compound  space group  expt.  functional  result
cubic copper diselenide  -  -  r2SCAN meta-GGA  bulk modulus B0 72 GPa
Rb3Ca2Cl7  I4/mmm  -  diffusion Monte Carlo on cohesion (with LDA's fixed nodes, against r2SCAN)  DMC correction to the cohesive energy 0.04 eV per atom
Ba3GaGe3  Imm2  -  r2SCAN meta-GGA  D_calc 5.39 g cm⁻³; decomposition energy ΔEd (compound minus competing phases) 12 meV/atom; cohesion energy 3.61 eV per atom; total DOS at the Fermi energy 0.38 per eV per atom
larnite (dicalcium silicate)  -  Ca2SiO4 (phase not stated): Young's modulus = 140 GPa  r2SCAN meta-GGA  shear modulus G 56 GPa; Young's modulus E 145 GPa
LiCu2AsS4  I-42m  -  r2SCAN meta-GGA  volume per atom 18.8 A^3/atom
Mg5ZnO6  C2/m  -  r2SCAN meta-GGA  D_calc 4.18 g cm⁻³; decomposition energy ΔEd (compound minus competing phases) 15 meV/atom; cohesion energy 4.99 eV per atom
MnSn(PO4)2  C2/m  -  r2SCAN+U  bulk modulus B0 81 GPa
Mg2RhCu3(02-21)  R-3m  -  r2SCAN meta-GGA  surface energy 1.49 J m⁻²
cubic boron arsenide  -  -  AFQMC on cohesion (against r2SCAN)  AFQMC correction to the cohesive energy 0.00 eV per atom
ScBC  Cmcm  -  r2SCAN meta-GGA  volume per atom 10.8 A^3/atom
Re2Be  I4/mcm  -  revTPSS  formation enthalpy -0.26 eV per atom
antimony  I-43m  Sb (rhombohedral, R-3m): bulk modulus = 38.2 GPa  r2SCAN+rVV10  bulk modulus B0 9 GPa